Simulation summary

Ag7In intermetallic [No. 225] by PET-MAD-S 1.6 (machine-learned potential) → longitudinal speed of sound in a polycrystal 3.330 km/s, transverse speed of sound in a polycrystal 1.587 km/s, elastic Debye temperature 202.9 K
NbWVC3 (niobium tungsten vanadium carbide) [No. 38] by DFT-PBEsol → longitudinal speed of sound in a polycrystal 7.407 km/s, transverse speed of sound in a polycrystal 4.065 km/s, elastic Debye temperature 621.5 K
Y2Zr2ZnCd3 intermetallic [No. 107] by DFT-PBEsol → longitudinal speed of sound in a polycrystal 4.107 km/s, transverse speed of sound in a polycrystal 2.002 km/s, elastic Debye temperature 238.7 K
Li2Ga2Se3S [C2] by HISS+SOC → longitudinal speed of sound in a polycrystal 4.325 km/s, transverse speed of sound in a polycrystal 2.371 km/s, elastic Debye temperature 280.2 K
LaAgZn2 intermetallic [No. 216] by MACE-MPA-0 (machine-learned potential) → longitudinal speed of sound in a polycrystal 3.045 km/s, transverse speed of sound in a polycrystal 0.849 km/s, elastic Debye temperature 103.3 K
ScYLi2Se2S2 [No. 10] by DFT-PBEsol → longitudinal speed of sound in a polycrystal 4.938 km/s, transverse speed of sound in a polycrystal 2.912 km/s, elastic Debye temperature 355.2 K
NbCo4Ga intermetallic [No. 216] by PET-OMat-S (machine-learned potential) → longitudinal speed of sound in a polycrystal 5.559 km/s, transverse speed of sound in a polycrystal 2.599 km/s, elastic Debye temperature 378.2 K
InScZnLi2Se4S [No. 8] by DFT-PBEsol → longitudinal speed of sound in a polycrystal 3.753 km/s, transverse speed of sound in a polycrystal 1.819 km/s, elastic Debye temperature 210.2 K
Ga4AsPSb2 [No. 82] by PET-OMat-S (machine-learned potential) → longitudinal speed of sound in a polycrystal 4.486 km/s, transverse speed of sound in a polycrystal 2.654 km/s, elastic Debye temperature 295.9 K
FeCoSi2 (iron cobalt silicide) [No. 123] by DFT-PBEsol → longitudinal speed of sound in a polycrystal 6.984 km/s, transverse speed of sound in a polycrystal 3.185 km/s, elastic Debye temperature 490.7 K
LaZnInGa2 intermetallic [No. 44] by DFT-PBEsol → longitudinal speed of sound in a polycrystal 4.092 km/s, transverse speed of sound in a polycrystal 2.243 km/s, elastic Debye temperature 270.3 K
Al2B4As5P [Cm] by PET-OMat-S (machine-learned potential) → longitudinal speed of sound in a polycrystal 6.579 km/s, transverse speed of sound in a polycrystal 3.929 km/s, elastic Debye temperature 508.8 K
MgY3N (magnesium yttrium nitride) [No. 221] by PET-OMAD-S (machine-learned potential) → longitudinal speed of sound in a polycrystal 5.600 km/s, transverse speed of sound in a polycrystal 3.333 km/s, elastic Debye temperature 390.9 K
MnIrPtAu [Pmmm] by DFT-HSE06 (remark: not the ground state) → longitudinal speed of sound in a polycrystal 4.253 km/s, transverse speed of sound in a polycrystal 2.193 km/s, elastic Debye temperature 294.2 K
CaRuZn intermetallic [No. 74] by DFT-PBEsol → longitudinal speed of sound in a polycrystal 5.039 km/s, transverse speed of sound in a polycrystal 2.677 km/s, elastic Debye temperature 342.7 K
La4Al4SeS [C2/m] by DFT-HSE06 → longitudinal speed of sound in a polycrystal 5.196 km/s, transverse speed of sound in a polycrystal 3.139 km/s, elastic Debye temperature 348.5 K
InGa2Al2N5 (indium gallium aluminum nitride) [No. 8] by DFT-PBEsol → longitudinal speed of sound in a polycrystal 7.581 km/s, transverse speed of sound in a polycrystal 4.232 km/s, elastic Debye temperature 617.7 K
Pt6MgAl intermetallic [No. 225] by DFT-PBEsol → longitudinal speed of sound in a polycrystal 4.630 km/s, transverse speed of sound in a polycrystal 2.425 km/s, elastic Debye temperature 329.5 K
Y6InBiO2 (yttrium indium bismuth oxide) [No. 225] by DFT-PBEsol → longitudinal speed of sound in a polycrystal 4.292 km/s, transverse speed of sound in a polycrystal 2.123 km/s, elastic Debye temperature 256.2 K
AgCu2C3N3S3 [No. 8] by HSE03 → longitudinal speed of sound in a polycrystal 4.166 km/s, transverse speed of sound in a polycrystal 2.005 km/s, elastic Debye temperature 248.7 K
CsKSe [F-43m] by MACE-MPA-0+D3(BJ) (machine-learned potential) → longitudinal speed of sound in a polycrystal 2.502 km/s, transverse speed of sound in a polycrystal 1.370 km/s, elastic Debye temperature 128.3 K
MgNi5 intermetallic [No. 65] by DFT-PBEsol → longitudinal speed of sound in a polycrystal 6.016 km/s, transverse speed of sound in a polycrystal 3.267 km/s, elastic Debye temperature 485.2 K
Sc9Hf2Zr intermetallic [No. 71] by DFT-PBEsol → longitudinal speed of sound in a polycrystal 4.578 km/s, transverse speed of sound in a polycrystal 2.485 km/s, elastic Debye temperature 291.7 K
Ba3SiO5 [No. 215] by MACE-MPA-0+D3(BJ) (machine-learned potential) → longitudinal speed of sound in a polycrystal 4.770 km/s, transverse speed of sound in a polycrystal 2.494 km/s, elastic Debye temperature 313.0 K
Ta2WNb [F-43m] by PET-OMAD-S (machine-learned potential) → longitudinal speed of sound in a polycrystal 3.891 km/s, transverse speed of sound in a polycrystal 1.445 km/s, elastic Debye temperature 189.8 K
LaIrCu [Imma] by DFT-PBEsol → longitudinal speed of sound in a polycrystal 4.010 km/s, transverse speed of sound in a polycrystal 1.888 km/s, elastic Debye temperature 242.3 K
HfZrCu4 intermetallic [No. 216] by MACE-MPA-0 (machine-learned potential) → longitudinal speed of sound in a polycrystal 4.136 km/s, transverse speed of sound in a polycrystal 1.880 km/s, elastic Debye temperature 255.5 K
TiAl7 intermetallic [No. 225] by EAM (force field) → longitudinal speed of sound in a polycrystal 5.671 km/s, transverse speed of sound in a polycrystal 2.792 km/s, elastic Debye temperature 364.0 K
Al6Ir2CoNb2Ti [No. 65] by DFT-PBEsol → longitudinal speed of sound in a polycrystal 6.138 km/s, transverse speed of sound in a polycrystal 3.470 km/s, elastic Debye temperature 472.0 K
ZrNbMoCu intermetallic [No. 216] by MACE-MPA-0 (machine-learned potential) → longitudinal speed of sound in a polycrystal 5.011 km/s, transverse speed of sound in a polycrystal 2.264 km/s, elastic Debye temperature 296.3 K
MgScCuZn [F-43m] by SevenNet-l3i5 (machine-learned potential) → longitudinal speed of sound in a polycrystal 4.981 km/s, transverse speed of sound in a polycrystal 2.461 km/s, elastic Debye temperature 320.1 K
Mg2LaYZn4In2 [C222] by DFT-HSE06 → longitudinal speed of sound in a polycrystal 4.239 km/s, transverse speed of sound in a polycrystal 2.355 km/s, elastic Debye temperature 278.5 K